{"formula": "Au2Al6Si", "sg": "P-62m, #189", "case": "wavelength: 633, thickness: 10", "xc": "DFT (PBEsol)", "chroma C*": 3, "total solar absorptance of a smooth, flat surface [%]": 20, "visible light transmittance of a film 10 nm thick [%]": 11, "hyperbolic bandwidth [eV]": 0.00, "reflectance difference between polarizations at 633 nm [points]": 1, "⟨σ_abs⟩/V over the 400–700 nm band for a small sphere in H₂O [μm² per μm³]": 6.7}